Simulation summary

Q: What does HSE06+D3 give for Ga8ZrGe3Br32 (C2/m)?
A: The calculated density is 4.14 g/cm^3 and the signed distance to the hull of all other phases (positive above) is 60 meV atom⁻¹.

Task: estimate the r²SCAN+rVV10 result for Rb3GaSe3 (C2/m).
Answer: calculated density 3.86 g/cm^3, signed distance to the hull of all other phases (positive above) 7 meV atom⁻¹ and cohesive energy Ec 3.21 eV per atom

Task: estimate the r²SCAN result for Nd3HoZr4O14 (R-3m).
Answer: calculated density 6.53 g/cm^3 and signed distance to the hull of all other phases (positive above) 19 meV atom⁻¹

Task: estimate the r²SCAN result for Mo5Ge3 (I4/mcm).
Answer: calculated density 9.64 g/cm^3, signed distance to the hull of all other phases (positive above) 47 meV atom⁻¹, cohesive energy Ec 5.08 eV per atom and electronic density of states at the Fermi level N(EF) 0.53 per eV per atom

Q: What does r²SCAN+rVV10 give for anti-bixbyite trimagnesium diphosphide?
A: The calculated density is 2.08 g/cm^3, the signed distance to the hull of all other phases (positive above) is -207 meV atom⁻¹ and the cohesive energy Ec is 3.32 eV per atom.
Experiment gives it a density of 2.055 g/cm³.

Q: What does r²SCAN+rVV10 give for dibarium nitride (Ba2N) (R-3m)?
A: The calculated density is 4.61 g/cm^3, the signed distance to the hull of all other phases (positive above) is -22 meV atom⁻¹, the cohesive energy Ec is 3.72 eV per atom and the electronic density of states at the Fermi level N(EF) is 0.62 per eV per atom.

Task: estimate the r²SCAN result for Sc3Rh2In3 (Cmcm).
Answer: calculated density 6.93 g/cm^3, signed distance to the hull of all other phases (positive above) 144 meV atom⁻¹, cohesive energy Ec 4.40 eV per atom and electronic density of states at the Fermi level N(EF) 0.55 per eV per atom

Task: estimate the r²SCAN result for Sm2Cu5Al5 (Pmmm).
Answer: calculated density 6.36 g/cm^3, signed distance to the hull of all other phases (positive above) -14 meV atom⁻¹ and electronic density of states at the Fermi level N(EF) 0.29 per eV per atom

Task: estimate the r²SCAN result for A-site-ordered perovskite YCu3Fe4O12.
Answer: calculated density 5.98 g/cm^3, signed distance to the hull of all other phases (positive above) 11 meV atom⁻¹, cohesive energy Ec 5.01 eV per atom and electronic density of states at the Fermi level N(EF) 0.17 per eV per atom

Q: What does r²SCAN give for Tm5Ni2In4 (Pbam)?
A: The calculated density is 9.65 g/cm^3, the signed distance to the hull of all other phases (positive above) is -3 meV atom⁻¹ and the electronic density of states at the Fermi level N(EF) is 0.55 per eV per atom.

Q: What does r²SCAN give for Ti3PdZn2 (P4mm)?
A: The calculated density is 6.83 g/cm^3, the signed distance to the hull of all other phases (positive above) is 24 meV atom⁻¹, the cohesive energy Ec is 3.87 eV per atom and the electronic density of states at the Fermi level N(EF) is 0.52 per eV per atom.

Task: estimate the r²SCAN result for MgGa36N36 (P3m1) (no spin).
Answer: calculated density 6.01 g/cm^3, cohesive energy Ec 4.34 eV per atom and electronic density of states at the Fermi level N(EF) 0.039 per eV per atom

Q: What does r²SCAN give for Co3Pd4 (C2/m)?
A: The calculated density is 10.57 g/cm^3, the signed distance to the hull of all other phases (positive above) is 56 meV atom⁻¹, the cohesive energy Ec is 4.33 eV per atom and the electronic density of states at the Fermi level N(EF) is 0.68 per eV per atom.

Q: What does r²SCAN give for Sr3Fe2O5 (Immm)?
A: The calculated density is 5.22 g/cm^3, the signed distance to the hull of all other phases (positive above) is 50 meV atom⁻¹ and the cohesive energy Ec is 5.29 eV per atom.

Task: estimate the r²SCANh result for Cd16Be7SnO24 (Pm).
Answer: calculated density 6.53 g/cm^3 and signed distance to the hull of all other phases (positive above) 124 meV atom⁻¹

Q: What does r²SCAN give for Sc4AgIn3 (Im-3m)?
A: The calculated density is 6.01 g/cm^3, the signed distance to the hull of all other phases (positive above) is 23 meV atom⁻¹, the cohesive energy Ec is 3.74 eV per atom and the electronic density of states at the Fermi level N(EF) is 0.75 per eV per atom.

Task: estimate the r²SCAN result for CdZn4Te4S (I-4).
Answer: calculated density 5.51 g/cm^3, signed distance to the hull of all other phases (positive above) 37 meV atom⁻¹ and cohesive energy Ec 2.51 eV per atom

Task: estimate the r²SCAN result for PrPa2O6 (P-3m1).
Answer: calculated density 9.27 g/cm^3, signed distance to the hull of all other phases (positive above) 3 meV atom⁻¹ and electronic density of states at the Fermi level N(EF) 0.31 per eV per atom

Q: What does r²SCAN give for La4Au3Ge (Pmm2)?
A: The calculated density is 9.09 g/cm^3, the signed distance to the hull of all other phases (positive above) is 32 meV atom⁻¹, the cohesive energy Ec is 4.62 eV per atom and the electronic density of states at the Fermi level N(EF) is 0.77 per eV per atom.

Task: estimate the r²SCANh result for BaHg12Cd11O24 (C2/m) (no spin).
Answer: calculated density 8.77 g/cm^3

Q: What does r²SCAN give for Ta2ReSeS5 (Cm)?
A: The calculated density is 7.24 g/cm^3, the signed distance to the hull of all other phases (positive above) is -3 meV atom⁻¹, the cohesive energy Ec is 5.56 eV per atom and the electronic density of states at the Fermi level N(EF) is 0.36 per eV per atom.

Q: What does r²SCAN+U+rVV10 give for BiNiO4 (I4_1md)?
A: The calculated density is 7.91 g/cm^3 and the signed distance to the hull of all other phases (positive above) is 100 meV atom⁻¹.

Task: estimate the r²SCAN+rVV10 result for zinc-blende InSb (F-43m).
Answer: calculated density 5.67 g/cm^3, signed distance to the hull of all other phases (positive above) -183 meV atom⁻¹ and cohesive energy Ec 2.92 eV per atom
When InSb (F-43m) is measured, the density is 5.775 g/cm³ (cubic, 300 K) and the cohesive energy is 128 kcal/mol, or 2.78 eV per atom (four-coordinate structure).

Task: estimate the r²SCAN result for NiGe64 (R-3m).
Answer: calculated density 5.32 g/cm^3, signed distance to the hull of all other phases (positive above) 29 meV atom⁻¹ and cohesive energy Ec 3.87 eV per atom

Task: estimate the r²SCAN+rVV10 result for GdThSb2 (R-3m).
Answer: calculated density 8.45 g/cm^3, signed distance to the hull of all other phases (positive above) 0 meV atom⁻¹, cohesive energy Ec 5.29 eV per atom and electronic density of states at the Fermi level N(EF) 0.45 per eV per atom

Q: What does r²SCAN give for LiSrYS3 (Pnma)?
A: The calculated density is 3.46 g/cm^3, the signed distance to the hull of all other phases (positive above) is 18 meV atom⁻¹ and the cohesive energy Ec is 4.94 eV per atom.

Task: estimate the r²SCAN result for T′-La2PdO4 (I4/mmm).
Answer: calculated density 7.16 g/cm^3, signed distance to the hull of all other phases (positive above) 43 meV atom⁻¹, cohesive energy Ec 6.15 eV per atom and electronic density of states at the Fermi level N(EF) 0.39 per eV per atom
Experiment gives it a density of 7.177 g/cm³ (powder, X-ray).

Task: estimate the r²SCAN result for AlSiPo (R-3m).
Answer: calculated density 4.97 g/cm^3, signed distance to the hull of all other phases (positive above) 34 meV atom⁻¹ and cohesive energy Ec 3.62 eV per atom

Task: estimate the r²SCAN+rVV10 result for PdBr (R-3m).
Answer: calculated density 7.06 g/cm^3, signed distance to the hull of all other phases (positive above) 33 meV atom⁻¹, cohesive energy Ec 3.23 eV per atom and electronic density of states at the Fermi level N(EF) 0.43 per eV per atom

Task: estimate the revTPSS result for Ni4GeSi3 (P21/m).
Answer: calculated density 6.76 g/cm^3 and electronic density of states at the Fermi level N(EF) 0.25 per eV per atom

Q: What does r²SCAN+rVV10 give for KPb2(CO3)2F (P6_3/mmc)?
A: The calculated density is 5.94 g/cm^3, the signed distance to the hull of all other phases (positive above) is -10 meV atom⁻¹ and the cohesive energy Ec is 5.16 eV per atom.
Experimentally, it has a density of 5.807 g/cm³ (X-ray density).

Q: What does r²SCAN give for Y4Pt3Si (Pm)?
A: The calculated density is 9.02 g/cm^3, the signed distance to the hull of all other phases (positive above) is 25 meV atom⁻¹, the cohesive energy Ec is 5.99 eV per atom and the electronic density of states at the Fermi level N(EF) is 0.56 per eV per atom.